Simulation summary

1. Na2Ag2Br3Cl (space group P4/mmm): r2SCAN formation energy per atom -1.18 eV per atom
2. Ba$_{8}$Zr$_{3}$O$_{14}$ (barium zirconium oxide) (space group P2/c, monoclinic): r2SCAN formation energy per atom -3.25 eV per atom
3. ZrVO$_{3}$(PO$_{4}$) (space group P$\bar{3}$, trigonal): PBEsol formation energy per atom -2.72 eV per atom
4. CaHg2TiF6 (space group Fm-3m): r2SCAN+rVV10 formation energy per atom -2.98 eV per atom
5. Pt-Ga-Al compound PtGaAl (space group F$\bar{4}$3m, cubic): r2SCAN formation energy per atom -0.81 eV per atom
6. MoSe2O7 (space group P1): r2SCAN+rVV10 formation energy per atom -1.24 eV per atom
7. HfGePo (space group P4/nmm, tetragonal): rev-vdW-DF2 formation energy per atom -0.51 eV per atom
8. BeHfF$_{6}$ (beryllium hafnium fluoride) (space group P1, triclinic): rev-vdW-DF2 formation energy per atom -3.63 eV per atom
9. Ti$_{2}$Hg$_{2}$C (titanium mercury carbide) (space group P$\bar{3}$m1, trigonal): PBEsol formation energy per atom -0.57 eV per atom
10. PbGa2Br4 (space group Cmmm): r2SCAN+rVV10 formation energy per atom -0.69 eV per atom
11. YAlSi (space group Cmcm): r2SCAN formation energy per atom -0.67 eV per atom
12. thallium bismuth ditelluride (space group R$\bar{3}$m, rhombohedral): r2SCAN+rVV10 formation energy per atom -0.35 eV per atom